Simulation summary

Calculations on V_O + 2 H near the amorphous HfO<sub>2</sub>/amorphous SiO<sub>2</sub> interface, model 2 (within non-crystalline HfO<sub>2</sub>, 1.0 Å from interface no. 1) with r²SCAN (remark: one site in one model; a lower structure may be missing; the passivant doesn't stay bonded at the defect; a nearby site is lower; a lower state of another sort isn't counted; not checked against measurements) yield an E<sub>B</sub> (bound if positive) relative to 2 separate interstitial H atoms at 5.0 Å in a-HfO<sub>2</sub>, for E<sub>F</sub> = E<sub>VBM</sub>(a-HfO<sub>2</sub>) of -0.49 eV.